| Formula | Space group | Functional | Result |
|---|---|---|---|
| LiGaS2 | I-42d | PET-MAD-S 1.6 (machine-learned potential) | Hill-averaged shear modulus G_H 23.54 GPa; isotropic Young's modulus in the Voigt–Reuss–Hill (VRH) scheme 60.42 GPa; second-order elastic constant C11 66.29 GPa; second-order elastic constant C12 30.52 GPa; second-order elastic constant C13 39.88 GPa; second-order elastic constant C33 66.47 GPa |
| Sc₄As₃Se | Cmmm | PET-MAD-S 1.6 (machine-learned potential) | Hill-averaged shear modulus G_H 56.79 GPa; isotropic Young's modulus in the Voigt–Reuss–Hill (VRH) scheme 138.8 GPa; ν_H 0.222; polycrystalline longitudinal elastic wave velocity v_l 5.699 km s⁻¹; speed of sound (shear waves, polycrystal) 3.407 km s⁻¹; Debye temperature from elastic constants 410.0 K |